{"compound": "NiPd5InSn", "space_group": "No. 38", "method": "DFT (PBEsol)", "V/N [Å3/atom]": 15.2}
{"compound": "MgFeAlO4", "space_group": "Imma", "method": "rigid-ion Morse (force field)", "remark": "not the ground state", "V/N [Å3/atom]": 9.6}
{"compound": "BaSrSnS4", "space_group": "No. 11", "method": "hybrid DFT (HSE06)", "V/N [Å3/atom]": 28.9}
{"compound": "Au8Ag2InGa", "space_group": "No. 12", "method": "DFT (r2SCAN)", "V/N [Å3/atom]": 17.6}
{"compound": "NiBi2O6", "space_group": "No. 136", "method": "PET-OMat-S (machine-learned potential)", "V/N [Å3/atom]": 13.3}
{"compound": "YSc3Rh4Te4", "space_group": "No. 215", "method": "DFT (PBEsol)", "V/N [Å3/atom]": 20.8}
{"compound": "WNi3Zn2", "space_group": "P4/mmm", "method": "PET-MAD-S 1.6 (machine-learned potential)", "V/N [Å3/atom]": 12.0}
{"compound": "TiMo2S3Se3", "space_group": "No. 8", "method": "r2SCAN+D3(BJ)", "V/N [Å3/atom]": 19.5}
{"compound": "Ir16NiPt", "space_group": "No. 12", "method": "GFN1-xTB (tight binding)", "V/N [Å3/atom]": 15.3}
{"compound": "MgCd3Se4", "space_group": "No. 215", "method": "DFT (LDA)", "V/N [Å3/atom]": 27.1}
{"compound": "Ir4Al", "space_group": "No. 87", "method": "optPBE-vdW", "V/N [Å3/atom]": 14.6}
{"compound": "K4AgAuBr10", "space_group": "No. 99", "method": "DFT (r2SCAN)", "V/N [Å3/atom]": 33.5}
{"compound": "Ag2CdGeSe3Te", "space_group": "No. 8", "method": "DFT (PBEsol)", "V/N [Å3/atom]": 27.0}
{"compound": "K2RbAg3O6", "space_group": "No. 10", "method": "r2SCAN-L", "V/N [Å3/atom]": 16.4}
{"compound": "K2NaLiAg4I8", "space_group": "No. 16", "method": "DFT (r2SCAN)", "V/N [Å3/atom]": 37.2}
{"compound": "Pd6Te5S", "space_group": "R32", "method": "hybrid DFT (HSE06)", "V/N [Å3/atom]": 20.5}